Calculated properties

hexagonal Mg2PtGa (P63/mmc) / Meep, on r²SCAN / image contrast of the mask's dense lines 95.0 % / mask ΔBF between two pitches 11.2 nm
monoclinic Zn3TeS2 (010) (Cc) / r2SCAN / surface energy σ 0.36 J m⁻²
ZnAl4As4Se (R3m) / r2SCAN / λ (r2SCAN, 0.05 holes/atom) 0.324 / r2SCAN logarithmically averaged phonon energy ħω_log at a doping of 0.05 holes per atom 19.3 meV / superconducting Tc from an anisotropic r2SCAN calculation at a hole concentration of 0.05 per atom 0.2 K / r2SCAN-calculated critical temperature for superconductivity at a hole doping level of 0.05 per atom 0.2 K
monoclinic Cu2HgSiTeS3 (Cm) / derived from AMSET without the carriers' screening of phonons (r²SCAN's bands fitted to HSE06's, with spin-orbit coupling), and from the phonons' Boltzmann equation (r²SCAN) / peak n-type ZT at 600 K with the lattice thermal conductivity scaled from 300 K 0.58
cubic Sc6Ir7Ga16 (Fm-3m) / r2SCAN / E_form -0.70 eV/atom
Sr2PbO4 (Pbam) / r2SCAN / strongest IR peak position 254 1/cm / maximum IR mode intensity 1464 km/mol per formula unit / total integrated infrared absorption intensity per unit volume 38.43 km/mol per Å³ / IR intensity ratio I_max/ΣI 35 % / maximum phonon frequency ω_max at the Gamma point (no NAC) 533 1/cm
orthorhombic Rb2As3 (Fmmm) / HSE06 / E_form -0.45 eV/atom
triclinic Lu2ZrO5 (P-1) / G0W0 with spin-orbit coupling / theoretical band gap Eg 5.61 eV
orthorhombic ordered Cd0.5Zn0.5Sb (P212121) / r²SCAN+rVV10 / shear elastic modulus 27 GPa / elastic modulus (E) 68 GPa
hexagonal ZrNbGa (21-30) (P63/mmc) / r2SCAN / work function φ 4.08 eV
Ba2ZnAs2 (Ibam) / ensemble Monte Carlo (on r²SCAN's valleys corrected by HSE06) / average electron velocity over the first 50 nm at 100 kV/cm 0.40 10⁷ cm/s / electron drift velocity vd at E = 100 kV/cm 0.41 10⁷ cm/s
cubic Sc3AsTe3 (310) (I4132) / r2SCAN / surface energy σ 0.49 J m⁻²